crystal  symmetry  system  theory  remark  result
tetragonal LaTi2Rh2  I4/mmm  Va_Ti^{0} defect, supercell of 25 atoms  r2SCAN  -  mean outward shift of the defect site's first shell of neighbours 0.146 Å; largest shift of a host atom 0.149 Å
cubic Ba4Cu3O6Se  Im-3m  Se_Cu^{0} defect, supercell of 28 atoms  r2SCAN  -  mean outward shift of the defect site's first shell of neighbours 0.072 Å; largest shift of a host atom 0.072 Å
tetragonal SrPtZn  P4/nmm  Va_Sr^{0} defect, supercell of 24 atoms  r2SCAN  -  mean outward shift of the defect site's first shell of neighbours -0.011 Å; largest shift of a host atom 0.240 Å
BeZn2Se2Te  P3m1  neutral Zn-on-Te antisite, 24-atom cell  r2SCAN  -  mean outward shift of the defect site's first shell of neighbours 0.082 Å; largest shift of a host atom 0.152 Å
Ti4Nb3Pd  Pmmm  neutral Ti-on-Nb antisite (8-fold site), 32-atom cell  r2SCAN  -  mean outward shift of the defect site's first shell of neighbours 0.065 Å; largest shift of a host atom 0.185 Å
tetragonal SrCa2Pd2  P4/mbm  Va_Pd^{0} defect, supercell of 30 atoms  r2SCAN  -  mean outward shift of the defect site's first shell of neighbours 0.073 Å; largest shift of a host atom 0.178 Å
orthorhombic YHfNi2Al4  Amm2  Al_Ni^{0} defect (next to 6 Al and 3 Hf), supercell of 32 atoms  r2SCAN  -  mean outward shift of the defect site's first shell of neighbours 0.108 Å; largest shift of a host atom 0.187 Å
tetragonal CrAl8  I4/mmm  Va_Al^{0} defect (next to 10 Al and 2 Cr), supercell of 27 atoms  r2SCAN  -  mean outward shift of the defect site's first shell of neighbours -0.017 Å; largest shift of a host atom 0.136 Å
rhombohedral Fe3Ir  R-3m  Va_Fe^{0} defect, supercell of 32 atoms  r2SCAN  -  mean outward shift of the defect site's first shell of neighbours -0.062 Å; largest shift of a host atom 0.070 Å
In3Al3P4As2  P3m1  neutral P vacancy (site 3 of 4), 36-atom cell  r2SCAN  -  mean outward shift of the defect site's first shell of neighbours -0.154 Å; largest shift of a host atom 0.887 Å
Sc5AsSe4  Immm  neutral Sc vacancy (site 2 of 3), 30-atom cell  r2SCAN  -  mean outward shift of the defect site's first shell of neighbours 0.002 Å; largest shift of a host atom 0.061 Å
tetragonal Sr2AgZn  P4/mmm  Va_Zn^{0} defect, supercell of 32 atoms  r2SCAN  -  mean outward shift of the defect site's first shell of neighbours 0.025 Å; largest shift of a host atom 0.026 Å
tetragonal BaPt2P  I4_1/amd  Va_Ba^{0} defect, supercell of 32 atoms  r2SCAN  -  mean outward shift of the defect site's first shell of neighbours 0.058 Å; largest shift of a host atom 0.184 Å
orthorhombic SnSi11  C222  Sn_Si^{0} defect (site 5 of 5), supercell of 24 atoms  r2SCAN  -  mean outward shift of the defect site's first shell of neighbours 0.161 Å; largest shift of a host atom 0.168 Å
rhombohedral Ti6VMoC4  R3m  Va_C^{0} defect (next to 6 Ti), supercell of 24 atoms  r2SCAN  -  mean outward shift of the defect site's first shell of neighbours 0.024 Å; largest shift of a host atom 0.107 Å
triclinic Zr3Pd4Sb4  P1  Va_Zr^{0} defect (8-fold site), supercell of 33 atoms  r2SCAN  -  mean outward shift of the defect site's first shell of neighbours -0.032 Å; largest shift of a host atom 0.144 Å
WPd2Ag  P4/mmm  neutral Ag-on-Pd antisite, 32-atom cell  r2SCAN  -  mean outward shift of the defect site's first shell of neighbours 0.019 Å; largest shift of a host atom 0.031 Å
Ti2Ir2NiCuGa2  P-4m2  neutral Ir-on-Cu antisite, 32-atom cell  r2SCAN  -  mean outward shift of the defect site's first shell of neighbours 0.032 Å; largest shift of a host atom 0.045 Å
orthorhombic BaGa2Si2  Cmcm  Va_Si^{0} defect, supercell of 30 atoms  r2SCAN  -  mean outward shift of the defect site's first shell of neighbours 0.037 Å; largest shift of a host atom 0.121 Å
Ti5NbC2N4  P3m1  neutral Ti vacancy (site 4 of 5), 48-atom cell  r2SCAN  -  mean outward shift of the defect site's first shell of neighbours 0.084 Å
triclinic Mo2RuTe4  P1  Te_Mo^{0} defect (site 3 of 4), supercell of 28 atoms  r2SCAN  -  mean outward shift of the defect site's first shell of neighbours 0.178 Å; largest shift of a host atom 0.503 Å
triclinic Ti6Cr2C3N5  P1  Va_C^{0} defect (site 1 of 3), supercell of 32 atoms  r2SCAN  -  mean outward shift of the defect site's first shell of neighbours 0.084 Å; largest shift of a host atom 0.114 Å
CdZn7Se2Te6  Pmm2  neutral Zn vacancy (site 2 of 5), 32-atom cell  r2SCAN  -  mean outward shift of the defect site's first shell of neighbours -0.149 Å; largest shift of a host atom 0.254 Å
orthorhombic BaHg2  Imma  Va_Ba^{0} defect, supercell of 24 atoms  r2SCAN  -  mean outward shift of the defect site's first shell of neighbours -0.042 Å; largest shift of a host atom 0.171 Å
Ga5Al3AsSb7  Pmm2  neutral Ga vacancy (site 2 of 3), 32-atom cell  r2SCAN  -  mean outward shift of the defect site's first shell of neighbours -0.190 Å; largest shift of a host atom 0.216 Å
Ca4PdAg  P4/mmm  neutral Ag-on-Pd antisite, 24-atom cell  r2SCAN  -  mean outward shift of the defect site's first shell of neighbours 0.085 Å; largest shift of a host atom 0.086 Å
tetragonal Cd2SnGeAs4  I-42m  Cd_Sn^{0} defect, supercell of 32 atoms  r2SCAN  -  mean outward shift of the defect site's first shell of neighbours -0.031 Å; largest shift of a host atom 0.092 Å
triclinic SnSi5C2Ge4  P1  Va_Si^{0} defect (site 4 of 5), supercell of 24 atoms  r2SCAN  -  mean outward shift of the defect site's first shell of neighbours -0.535 Å; largest shift of a host atom 1.739 Å
CaPt2AlGe  P4/nmm  neutral Al vacancy, 30-atom cell  r2SCAN  -  mean outward shift of the defect site's first shell of neighbours 0.029 Å; largest shift of a host atom 0.051 Å
CrHfCN  P3m1  neutral C vacancy (site 2 of 3), 48-atom cell  r2SCAN  -  mean outward shift of the defect site's first shell of neighbours 0.057 Å; largest shift of a host atom 0.110 Å
hexagonal Cr4AuGaC2  P-6m2  Va_Cr^{0} defect (site 2 of 2), supercell of 32 atoms  r2SCAN  doubtful: the cells may be in different spin or electronic states, so their differences needn't come from the stated change  mean outward shift of the defect site's first shell of neighbours -0.070 Å; largest shift of a host atom 0.092 Å
Ca3Pt2Rh2Ge4  Immm  neutral Ge vacancy (3-fold site), 33-atom cell  r2SCAN  -  mean outward shift of the defect site's first shell of neighbours 0.066 Å; largest shift of a host atom 0.139 Å